- Cu2Bi5O12 [C2/m, monoclinic]: r²SCAN+U electrons per atom (filled shells, O 2p) 5.0, band centre from the Fermi level (filled shells, O 2p) -2.99 eV
- CdCa2TeO6 [P21/c, monoclinic]: r2SCAN meta-GGA electrons per atom (filled shells, O 2p) 5.2, band centre from the valence band top (filled shells, O 2p) -1.92 eV
- C12H12HoNaO12 [C2221]: r²SCAN+rVV10 electrons per atom (filled shells, O 2p) 4.8, band centre from the valence band top (filled shells, O 2p) -3.47 eV
- InPd [P213, cubic]: r2SCAN meta-GGA electrons per atom (filled shells, Pd 4d) 9.3, band centre from the Fermi level (filled shells, Pd 4d) -3.05 eV, electrons per atom (filled shells, In 5s) 1.0, band centre from the Fermi level (filled shells, In 5s) -6.01 eV, electrons per atom (filled shells, In 5p) 2.0, band centre from the Fermi level (filled shells, In 5p) -3.54 eV
- Pt3Pd4Ni2 [C2/m, monoclinic]: r2SCAN meta-GGA electrons per atom (filled shells, Ni 3d) 8.6, band centre from the Fermi level (filled shells, Ni 3d) -2.34 eV, electrons per atom (filled shells, Pd 4d) 9.3, band centre from the Fermi level (filled shells, Pd 4d) -2.88 eV, electrons per atom (filled shells, Pt 5d) 9.0, band centre from the Fermi level (filled shells, Pt 5d) -3.22 eV
- NbMo7 [P4/mmm]: r2SCAN meta-GGA electrons per atom (filled shells, Nb 4d) 4.1, band centre from the Fermi level (filled shells, Nb 4d) -2.62 eV, electrons per atom (filled shells, Mo 4d) 5.1, band centre from the Fermi level (filled shells, Mo 4d) -2.77 eV
- Zn3As2O6 [Pbam]: r2SCAN meta-GGA electrons per atom (filled shells, O 2p) 5.2, band centre from the valence band top (filled shells, O 2p) -3.36 eV
- CuTc2Zr3 [P4/mmm, tetragonal]: r2SCAN meta-GGA electrons per atom (filled shells, Zr 4d) 3.1, band centre from the Fermi level (filled shells, Zr 4d) -2.16 eV, electrons per atom (filled shells, Tc 4d) 6.3, band centre from the Fermi level (filled shells, Tc 4d) -1.89 eV, electrons per atom (filled shells, Cu 3d) 9.6, band centre from the Fermi level (filled shells, Cu 3d) -3.40 eV
- Gd3RbF10 [P63mc, hexagonal]: r2SCAN meta-GGA electrons per atom (filled shells, F 2p) 5.6, band centre from the valence band top (filled shells, F 2p) -1.53 eV
- Ni2BiBP2O10 [P21/m, monoclinic]: r²SCAN+U electrons per atom (filled shells, B 2p) 1.0, band centre from the valence band top (filled shells, B 2p) -6.13 eV, electrons per atom (filled shells, P 3p) 1.1, band centre from the valence band top (filled shells, P 3p) -5.61 eV, electrons per atom (filled shells, O 2p) 5.1, band centre from the valence band top (filled shells, O 2p) -3.24 eV
- Bi2Sn2Hg [P4/mbm, tetragonal]: r²SCAN+rVV10 electrons per atom (filled shells, Hg 5d) 10, band centre from the Fermi level (filled shells, Hg 5d) -6.64 eV, electrons per atom (filled shells, Sn 5s) 1.7, band centre from the Fermi level (filled shells, Sn 5s) -6.62 eV, electrons per atom (filled shells, Sn 5p) 2.4, band centre from the Fermi level (filled shells, Sn 5p) -3.18 eV
- AlLiH4 [I41/a, tetragonal]: r²SCAN+rVV10 electrons per atom (filled shells, Al 3p) 1.8, band centre from the valence band top (filled shells, Al 3p) -2.68 eV, electrons per atom (filled shells, H 1s) 1.3, band centre from the valence band top (filled shells, H 1s) -2.30 eV
- Ti2Rh5Si [Pbam]: r2SCAN meta-GGA electrons per atom (filled shells, Ti 3d) 2.7, band centre from the Fermi level (filled shells, Ti 3d) -2.92 eV, electrons per atom (filled shells, Rh 4d) 8.3, band centre from the Fermi level (filled shells, Rh 4d) -3.09 eV, electrons per atom (filled shells, Si 3p) 2.8, band centre from the Fermi level (filled shells, Si 3p) -4.54 eV
- InCo5Ti4 [P4/mmm, tetragonal]: r2SCAN meta-GGA electrons per atom (filled shells, In 5p) 2.5, band centre from the Fermi level (filled shells, In 5p) -3.84 eV
- MnZnLa2O6 [P21/c, monoclinic]: r²SCAN+U electrons per atom (filled shells, Mn 3d) 4.8, band centre from the valence band top (filled shells, Mn 3d) -3.65 eV, electrons per atom (filled shells, O 2p) 4.9, band centre from the valence band top (filled shells, O 2p) -2.24 eV
- NaTlPaCl6 [P-31c]: r²SCAN+rVV10 electrons per atom (filled shells, Cl 3p) 5.4, band centre from the valence band top (filled shells, Cl 3p) -4.06 eV
- Cs2B2S3O13 [P21/c]: r2SCAN meta-GGA electrons per atom (filled shells, Cs 5p) 6.0, band centre from the valence band top (filled shells, Cs 5p) -5.26 eV, electrons per atom (filled shells, B 2p) 1.1, band centre from the valence band top (filled shells, B 2p) -6.67 eV, electrons per atom (filled shells, S 3p) 1.3, band centre from the valence band top (filled shells, S 3p) -6.17 eV
- La5Al4Br4 [I4/mcm]: r²SCAN+rVV10 electrons per atom (filled shells, La 5d) 2.1, band centre from the Fermi level (filled shells, La 5d) -2.38 eV, electrons per atom (filled shells, La 4f) 0.1, band centre from the Fermi level (filled shells, La 4f) -2.09 eV, electrons per atom (filled shells, Al 3p) 2.1, band centre from the Fermi level (filled shells, Al 3p) -2.23 eV
- Ba6AsP2S [P21/c, monoclinic]: r²SCAN+rVV10 electrons per atom (filled shells, Ba 5p) 6.0, band centre from the Fermi level (filled shells, Ba 5p) -14.23 eV, electrons per atom (filled shells, As 4s) 1.8, band centre from the Fermi level (filled shells, As 4s) -9.75 eV, electrons per atom (filled shells, As 4p) 5.0, band centre from the Fermi level (filled shells, As 4p) -1.86 eV
- KCmS4 [P4/nbm]: r2SCAN meta-GGA electrons per atom (filled shells, K 3p) 6.0, band centre from the valence band top (filled shells, K 3p) -13.93 eV, electrons per atom (filled shells, Cm 6d) 1.9, electrons per atom (filled shells, Cm 5f) 7.1, band centre from the valence band top (filled shells, Cm 5f) -2.96 eV, electrons per atom (filled shells, S 3p) 4.5
- Bi2GaK2Cs [Ibam, orthorhombic]: r²SCAN+rVV10 electrons per atom (filled shells, Ga 4p) 2.0, electrons per atom (filled shells, Bi 6s) 1.7, band centre from the valence band top (filled shells, Bi 6s) -10.11 eV, electrons per atom (filled shells, Bi 6p) 4.1, band centre from the valence band top (filled shells, Bi 6p) -1.21 eV
- SnSc8S4 [I4/m, tetragonal]: r2SCAN meta-GGA electrons per atom (filled shells, S 3p) 4.7, band centre from the Fermi level (filled shells, S 3p) -5.43 eV
- V2TiC3 [C2/m, monoclinic]: r2SCAN meta-GGA electrons per atom (filled shells, Ti 3d) 2.8, electrons per atom (filled shells, V 3d) 3.7, band centre from the Fermi level (filled shells, V 3d) -3.68 eV, electrons per atom (filled shells, C 2p) 3.3, band centre from the Fermi level (filled shells, C 2p) -4.22 eV
- CoFeHfSc [P4mm, tetragonal]: r2SCAN meta-GGA electrons per atom (filled shells, Co 3d) 7.9, band centre from the Fermi level (filled shells, Co 3d) -2.02 eV